Calculated properties

[r2SCAN+rVV10] polar orthorhombic (Pca21) Hf0.5Zr0.5O2 with N on 3.12% of the anion sites and compensating vacancies on 1.56% of the O sites, clamped to the polar phase's (001) plane at -2% biaxial strain, in its own lowest orientation, one quasi-random Hf16Zr16O61N2 cell: mean Hf charge state from Bader partitioning, positive for electron loss = 2.72 e, mean Zr charge state from Bader partitioning, positive for electron loss = 2.67 e, mean O charge state from Bader partitioning, positive for electron loss = -1.36 e, mean N charge state from Bader partitioning, positive for electron loss = -1.71 e